DFT results

optB88-vdW gives Y₅Co₂Si [Fmmm] a density of states within about 0.4 eV of the Fermi level of 1.008 states/eV per atom. r2SCAN predicts that Pt substituting for Ir in Ba2IrBiN [P4/mmm] (1 in 6) has a density of states within about 0.4 eV of the Fermi level of 0.321 states/eV per atom. PBEsol predicts that V₃CrPt₁₂ [Im3̄m] has a density of states within about 0.4 eV of the Fermi level of 0.982 states/eV per atom, a spin polarisation near the Fermi level of 58.49 %, a largest spin moment on one atom of 3.067 μB, a magnetocrystalline anisotropy (positive for an easy axis) of 0.000 meV/atom, a magnetocrystalline anisotropy per volume (positive for an easy axis) of 0.000 MJ/m³ and an orbital moment of the most magnetic element of 0.087 μB. HSE06 gives V_Rh (q = 0) (10-fold site) in HfRhSn [P6̄2c] (36 atoms/cell) a density of states within about 0.4 eV of the Fermi level of 0.249 states/eV per atom. MS-B86bl gives V_Ag (q = 0) in AgInBi [F4̄3m] (24 atoms/cell) a density of states within about 0.4 eV of the Fermi level of 0.519 states/eV per atom. PBEsol predicts that CaPt₄Ag [F4̄3m] (remark: doubtful) has a density of states within about 0.4 eV of the Fermi level of 0.526 states/eV per atom. LDA gives Ti₂CdAu [P2₁/m] a density of states within about 0.4 eV of the Fermi level of 0.800 states/eV per atom. PBEsol gives SrAu₂ZnGa [I4̄m2] a density of states within about 0.4 eV of the Fermi level of 0.461 states/eV per atom. r2SCAN predicts that S_Br (site 1 of 2) in Sc₄BBr₃Cl₂ [P1̄] (substitution level 1/9) has a density of states within about 0.4 eV of the Fermi level of 0.372 states/eV per atom. r2SCAN gives MoReS2Te2 [P3m1] a density of states within about 0.4 eV of the Fermi level of 0.468 states/eV per atom. PBEsol predicts that a neutral C vacancy (next to 5 Nb and 1 Ta) in TaNbC2 [P4/nmm] (32-atom cell) has a density of states within about 0.4 eV of the Fermi level of 0.326 states/eV per atom. rVV10 gives Fe11Si5 [Pm-3m] a density of states within about 0.4 eV of the Fermi level of 0.804 states/eV per atom, a spin polarisation near the Fermi level of 41.53 % and a largest spin moment on one atom of 2.563 μB. HSEsol predicts that Hf₂Ta₂C₃N [Pmmm] has a density of states within about 0.4 eV of the Fermi level of 0.184 states/eV per atom. optPBE-vdW predicts that Ga_Si (next to 6 Pt and 3 Ti) in Ti₃Pt₄Si₄ [C2/m] (substitution level 1/12) has a density of states within about 0.4 eV of the Fermi level of 0.556 states/eV per atom. PBEsol predicts that PtCd₃Ag [Cm] has a density of states within about 0.4 eV of the Fermi level of 0.280 states/eV per atom and an energy of mixing from PtAg4 and PtCd4 in the I4/m structure of -53.15 meV/atom. r²SCAN-L predicts that Ta₅Nb₃C₂N₂ [P3m1] has a density of states within about 0.4 eV of the Fermi level of 0.387 states/eV per atom. optB86b-vdW predicts that RuRhNi₂Al₄ [P4/mmm] has a density of states within about 0.4 eV of the Fermi level of 0.446 states/eV per atom. HSE06 gives Nᵢ (q = 0) in Ba₃In₃Ga₂ [P6₃/mmc] (32 atoms/cell) a density of states within about 0.4 eV of the Fermi level of 0.384 states/eV per atom. PBEsol predicts that Ti4InC2P [P-6m2] has a density of states within about 0.4 eV of the Fermi level of 0.499 states/eV per atom. vdW-DF2 predicts that Sc_Ru (q = 0) in ScNbRuRh [F4̄3m] (32 atoms/cell) has a density of states within about 0.4 eV of the Fermi level of 0.881 states/eV per atom. r2SCAN gives HfZr5N6 [P-6m2] a density of states within about 0.4 eV of the Fermi level of 0.243 states/eV per atom. r²SCAN+SOC predicts that P substituting for Se (site 1 of 5) in Pt4SSe5Te2 [P3m1] (1 in 15) has a density of states within about 0.4 eV of the Fermi level of 0.262 states/eV per atom. HISS gives La₂IrNi₄Sb₃ [P4̄m2] a density of states within about 0.4 eV of the Fermi level of 0.576 states/eV per atom. WC gives SrLa5Au6 [C2/m] a density of states within about 0.4 eV of the Fermi level of 0.843 states/eV per atom. r2SCAN predicts that Ni_Co in CoAuSn₂ [P3̄m1] (substitution level 1/9) has a density of states within about 0.4 eV of the Fermi level of 0.536 states/eV per atom. BEEF-vdW gives Hg_Al in ZnGa₈Al₂ [Cmmm] (substitution level 1/6) a density of states within about 0.4 eV of the Fermi level of 0.373 states/eV per atom. r2SCAN predicts that titanium trialuminide [I4/mmm] has a density of states within about 0.4 eV of the Fermi level of 0.355 states/eV per atom. HSE06 predicts that Ca6ZnAl [C2/m] has a density of states within about 0.4 eV of the Fermi level of 0.623 states/eV per atom. SOGGA predicts that a neutral W-on-Se antisite (site 1 of 4) in TaW3Se8 [Imm2] (24-atom cell) has a density of states within about 0.4 eV of the Fermi level of 0.125 states/eV per atom. r²SCAN+D3(BJ) gives Nb₅VMo₆Si₄ [C2] a density of states within about 0.4 eV of the Fermi level of 0.421 states/eV per atom and an energy of mixing from V3Mo3Si2 and Nb3Mo3Si2 in the R32 structure of 11.61 meV/atom. PBEsol gives IrPt₂NiAl₄ [Fmm2] a density of states within about 0.4 eV of the Fermi level of 0.342 states/eV per atom. r2SCAN predicts that Hf₃ZrFe₄ [P4/mmm] has a density of states within about 0.4 eV of the Fermi level of 0.515 states/eV per atom.